Within r²SCAN, a hafnium dopant on an yttrium site neighboring an interstitial hydrogen atom in cubic yttrium sesquioxide (Ia-3) (C1-symmetric defect with net charge 0) is found to have an average distance between the defect H atom and 4 neighboring Y atoms of 2.315 angstrom and a net integrated spin magnetization of 0 μB.